Computed values

## ZrScP4 (P6/mmm)
BEEF-vdW results
volume: 17 Å³ per atom

## Ba₂PdNiSb₂ (#187), +2.4% biaxial strain in the (0001) plane, other dimensions held
r2SCAN results
density of states within about 0.2 eV of the Fermi level: 0.704 states/eV per atom
spin polarisation near the Fermi level: -41.66 %
largest spin moment on one atom: 0.448 μB
energy relative to the unstrained cell: 15.06 meV/atom
mean in-plane stress, positive in tension: 3.278 GPa

## C7H4Cl2Se (P21/m)
r2SCAN+D3(BJ)-ATM results
formation energy: 0.1 eV per atom

## WRu₂Pt (#38), -3% biaxial strain in the (001) plane, other dimensions held
HSE06 results
density of states within about 0.2 eV of the Fermi level: 0.420 states/eV per atom

## La₂Zr₂O₇ pyrochlore, +2% biaxial strain in the (001) plane
SCAN results
mean electron effective mass: 0.99 electron masses

## Co₃Ge (#63), no spin
r2SCAN results
density of states within about 0.2 eV of the Fermi level: 1.951 states/eV per atom
energy relative to the ferromagnetic start: 282.2 meV per Co atom

## XeC₂O₄F₂ (#12)
r2SCAN+D3(BJ) results
remark: doubtful
hole mass (harmonic mean over directions): 4.998 m_e

## Hf3FeRh2 (P4/mmm), -1.2% biaxial strain in the (001) plane
PBEsol results
remark: doubtful
energy relative to the unstrained cell: 2.490 meV/atom

## CuV₃O₈ (#12)
HSE06 results
remark: doubtful: the result may have an error that comes from the set-up or the analysis
net magnetic moment: 0.0 μB per atom

## HfZnMn (#107)
LDA results
density of states within about 0.4 eV of the Fermi level: 0.979 states/eV per atom
largest spin moment on one atom: 1.285 μB

## Ba2CoAgN (P4/mmm)
BEEF-vdW results
formation energy: -0.4 eV per atom

## Li₅AsO₅ (#12)
PBEsol results
volume: 9 Å³ per atom

## MgGa₂SnN₄ (#25), -3.6% uniaxial strain along [010]
PBEsol results
volume: 12 Å³ per atom

## V2Al (Cmcm)
LDA results
remark: doubtful: it includes the strain energy of another functional's geometry
formation energy: -0.1 eV per atom

## CoPb (#12), on the lattice of CoSn
HSE06 results
theoretical band gap: 0.0 eV

## Rb₂CdGeSe₄ (#82), +1.5% shear strain between [100] and [001]
evGW0@r2SCAN results
theoretical band gap: 3.2 eV